DFT results

r2SCAN+rVV10 predicts that SnMnTl2Se4 (I-42m, No. 121) has a largest magnetic moment from the spin density integrated over an atomic sphere of 4.32 Bohr magnetons.
r2SCAN+U gives Mn4Li8O11 (P1, No. 1) a largest magnetic moment from the spin density integrated over an atomic sphere of 3.14 Bohr magnetons.
DFT (r2SCAN) predicts that MnCe2O2S2 (C2/m, No. 12) has a largest magnetic moment from the spin density integrated over an atomic sphere of 3.90 Bohr magnetons.
r2SCAN+U gives MnZnTeO6 (P-31c, No. 163) a largest magnetic moment from the spin density integrated over an atomic sphere of 2.59 Bohr magnetons.